Calculated properties

Formula, Symmetry, Case, Method, Result
tetragonal TaPd2Cu (110), P4/mmm, 6.0 Å film, DFT-LDA, work function φ 4.95 eV
cubic MgScPtAu, F-43m, -, MACE-MPA-0 (machine-learned potential), K0 96 GPa